Computed values

compound  symmetry  system  theory  remark  substitution energy E_sub [eV]
tetragonal Ga₂Ru₂LaB  P4/mmm, no. 123  Li-for-Ga substitution, 1 in 8  TM  doubtful: it includes the strain energy of another functional's geometry  1.6